Simulation summary

When SrAu4Sn in C2/m is calculated with DFT-r2SCAN, the interband ε2 (0.5 eV) is 87, the interband ε2 (0.75 eV) is 64, the interband ε2 (1 eV) is 45, the interband ε2 (1.25 eV) is 33, the interband ε2 (1.5 eV) is 24 and the interband ε2 (2 eV) is 16.
We ran DFT-r2SCAN on Zn5RhZr6 in Immm, No. 71 and found that its interband ε2 (3 eV) is 13 and its interband ε2 (5 eV) is 8.4.
When La6NiIr2Pt in R3 is calculated with DFT-r2SCAN, the interband ε2 (0.5 eV) is 53, the interband ε2 (0.75 eV) is 46, the interband ε2 (1 eV) is 37, the interband ε2 (1.25 eV) is 27, the interband ε2 (1.5 eV) is 21 and the interband ε2 (2 eV) is 14.
We ran DFT-r2SCAN on AlHfIr2 in P4/mmm, No. 123 and found that its interband ε2 (0.5 eV) is 6.6, its interband ε2 (0.75 eV) is 7.6, its interband ε2 (1 eV) is 9.5, its interband ε2 (1.25 eV) is 23, its interband ε2 (1.5 eV) is 18 and its interband ε2 (2 eV) is 11.
When InZnCuNb in Pmmm, No. 47 is calculated with DFT-r2SCAN, the interband ε2 (3 eV) is 15 and the interband ε2 (5 eV) is 12.
When Al2Zn3Ag6 in R-3m, No. 166 is calculated with DFT-r2SCAN, the interband ε2 (3 eV) is 8.4 and the interband ε2 (5 eV) is 3.5.
When V3Nb3Sb2 in Pmm2, No. 25 is calculated with DFT-r2SCAN, the interband ε2 (0.5 eV) is 85, the interband ε2 (0.75 eV) is 55, the interband ε2 (1 eV) is 42, the interband ε2 (1.25 eV) is 46, the interband ε2 (1.5 eV) is 38 and the interband ε2 (2 eV) is 32.
When NiRhSi in P4/nmm is calculated with DFT-r2SCAN, the interband ε2 (0.5 eV) is 38, the interband ε2 (0.75 eV) is 36, the interband ε2 (1 eV) is 28, the interband ε2 (1.25 eV) is 20, the interband ε2 (1.5 eV) is 19 and the interband ε2 (2 eV) is 17.
When ZnCuBa in P6_3/mmc, No. 194 is calculated with DFT-r2SCAN, the interband ε2 (3 eV) is 5.0 and the interband ε2 (5 eV) is 2.2.
When Cu2AgAu2Ga2 in C2/m is calculated with DFT-r2SCAN, the interband ε2 (3 eV) is 9.7 and the interband ε2 (5 eV) is 5.5.
When Bi4Ag3O12 in Im-3, No. 204 is calculated with DFT-r2SCAN, the interband ε2 (3 eV) is 3.4 and the interband ε2 (5 eV) is 5.9.
We ran DFT-r2SCAN on IrRu3Hf4 in I4/mmm, No. 139 and found that its interband ε2 (3 eV) is 16 and its interband ε2 (5 eV) is 13.
When Ba2Sr5Bi3P2 in I4/mmm is calculated with r²SCAN+rVV10, the interband ε2 (0.5 eV) is 13, the interband ε2 (0.75 eV) is 5.5, the interband ε2 (1 eV) is 4.0, the interband ε2 (1.25 eV) is 1.8, the interband ε2 (1.5 eV) is 0.56 and the interband ε2 (2 eV) is 3.4.
We ran DFT-r2SCAN on Sn3Al2Sr3 in Cmcm, No. 63 and found that its interband ε2 (0.5 eV) is 40, its interband ε2 (0.75 eV) is 26, its interband ε2 (1 eV) is 20, its interband ε2 (1.25 eV) is 17, its interband ε2 (1.5 eV) is 16 and its interband ε2 (2 eV) is 19.
When SrPt4Ga6 in P-6m2 is calculated with DFT-r2SCAN, the interband ε2 (3 eV) is 8.9 and the interband ε2 (5 eV) is 7.9.
When full-Heusler Rh2MnHf is calculated with DFT-r2SCAN, the interband ε2 (0.5 eV) is 51, the interband ε2 (0.75 eV) is 44, the interband ε2 (1 eV) is 33, the interband ε2 (1.25 eV) is 34, the interband ε2 (1.5 eV) is 26 and the interband ε2 (2 eV) is 17.
We ran DFT-r2SCAN on Ni9CaSi3 in C2/m, No. 12 and found that its interband ε2 (0.5 eV) is 103, its interband ε2 (0.75 eV) is 64, its interband ε2 (1 eV) is 44, its interband ε2 (1.25 eV) is 34, its interband ε2 (1.5 eV) is 29 and its interband ε2 (2 eV) is 19.
We ran DFT-r2SCAN on CaPd2 in P63/mmc and found that its interband ε2 (0.5 eV) is 26, its interband ε2 (0.75 eV) is 41, its interband ε2 (1 eV) is 51, its interband ε2 (1.25 eV) is 35, its interband ε2 (1.5 eV) is 24 and its interband ε2 (2 eV) is 15.
We ran DFT-r2SCAN on InZnCuTi in Pmmm, No. 47 and found that its interband ε2 (0.5 eV) is 74, its interband ε2 (0.75 eV) is 65, its interband ε2 (1 eV) is 38, its interband ε2 (1.25 eV) is 25, its interband ε2 (1.5 eV) is 20 and its interband ε2 (2 eV) is 11.
We ran DFT-r2SCAN on Ir9LaSr2 in R-3m, No. 166 and found that its interband ε2 (3 eV) is 16 and its interband ε2 (5 eV) is 8.9.
When SrAg5Sn2 in Immm is calculated with DFT-r2SCAN, the interband ε2 (3 eV) is 7.8 and the interband ε2 (5 eV) is 5.3.
When PdCuO2 in Pmmm, No. 47 is calculated with r²SCAN+U, the interband ε2 (3 eV) is 3.0 and the interband ε2 (5 eV) is 7.7.
We ran DFT-r2SCAN on Ir5Rh4 in Immm, No. 71 and found that its interband ε2 (0.5 eV) is 137, its interband ε2 (0.75 eV) is 79, its interband ε2 (1 eV) is 55, its interband ε2 (1.25 eV) is 46, its interband ε2 (1.5 eV) is 42 and its interband ε2 (2 eV) is 36.
We ran r²SCAN+rVV10 on Ag2Ba3As4 in C2/m, No. 12 and found that its interband ε2 (3 eV) is 11 and its interband ε2 (5 eV) is 6.5.